DFT results

We ran PBEsol on CsMgBiBr6 (space group P312) and found that its energy of formation is -1.40 eV/atom.

We ran optB88-vdW on monoclinic PtHfSr2O6 (space group C2/m) (+3% biaxial strain in the (001) plane) and found that its theoretical band gap is 1.67 eV.

When InGaAl2N4 (space group I-42m) (-1.2% biaxial strain in the (001) plane) is calculated with PBEsol, the volume is 11.7 Å³/atom.

We ran LC-ωPBE on trigonal Ti2ZrHfS8 (space group P3m1) and found that its theoretical band gap is 5.51 eV.

When orthorhombic TiCdCu2S2Se2 (space group Fmm2) is calculated with MS0, the theoretical smallest direct gap is 0.924 eV.

We ran r2SCAN on monoclinic GaInY2Se (space group Cm) and found that its density of states within about 0.4 eV of the Fermi level is 0.207 states/eV per atom and its highest zone-centre vibration of the computed cell is 234.5 cm⁻¹.

We ran MACE-MPA-0 (machine-learned potential) on rhombohedral Al3ScInN5 (space group R3m) (-1.2% uniaxial strain along [0001]) and found that its volume is 12.4 Å³/atom.

We ran PBEsol on half-Heusler PbNiHf and found that its lowest optical phonon at the zone centre (negative if imaginary) is 142.7 cm⁻¹, its mean lattice thermal conductivity at 300 K is 15.66 W/(m K) and its mean lattice thermal conductivity at 300 K with a single isotope of each element is 15.79 W/(m K).